Computed values

Calculations on an O atom (bonded to 1 In, 1 Ga and 2 Zn; 3.10 Å from the defect) at interstitial H (charge -1; as a hydroxyl; nearest metals Ga at 2.4 Å, Zn at 2.5 Å, In at 3.1 Å, Ga at 3.4 Å and Zn at 3.6 Å) in low-density amorphous InGaZnO₄ (5.53 g/cm³) with HSE06 on r2SCAN geometries (remark: such values missed their lab check; a learned potential made the glass; metals trap two of the electrons, and in HSE06 such forms are almost never as stable as charge +1; includes a lasting rearrangement of the glass) yield a C_Q(¹⁷O) of 4.25 MHz.